Computed values

The reaction PH3(g) + Cl* → PH2* + HCl(g) (exchange with a surface group; the two bonds swap partners) at a surface Si atom that is rebonded to a step on Si(001)-(2×1):Cl with rebonded SB steps (4.73 nm² cell) was studied in r²SCAN+rVV10 (remark: the saddle covers only a later part of the step), where its d(P–Si) at the TS (bond formed) equals 2.27 Å, its d(H–Cl) at the TS (bond formed) equals 1.60 Å, its TS bond length of the P–H bond that is cleaved equals 1.63 Å, its TS bond length of the Si–Cl bond that is cleaved equals 3.73 Å and its lower bound on the imaginary frequency of the transition state equals 443 cm-1.
The reaction PH3(g) → PH2* + H* (dissociative adsorption) at the two atoms of one dimer (bare Si and bare Si) on clean Si(001)-2×1, with one C atom in the nearest like top site that isn't bonded to the site (2.36 nm² cell) was studied in r²SCAN+rVV10, where its d(P–Si) at the TS (bond formed) equals 2.28 Å, its d(H–Si) at the TS (bond formed) equals 2.06 Å, its TS bond length of the P–H bond that is cleaved equals 1.57 Å and its lower bound on the imaginary frequency of the transition state equals 903 cm-1.
The reaction PH3(g) → PH2* + H* (dissociative adsorption) at the two atoms of one dimer (bare Si and bare Si) on clean Si(001)-2×1, with one Ga atom just under the site (2.36 nm² cell) was studied in r²SCAN+rVV10, where its d(P–Si) at the TS (bond formed) equals 2.28 Å, its d(H–Si) at the TS (bond formed) equals 2.04 Å, its TS bond length of the P–H bond that is cleaved equals 1.57 Å and its lower bound on the imaginary frequency of the transition state equals 919 cm-1.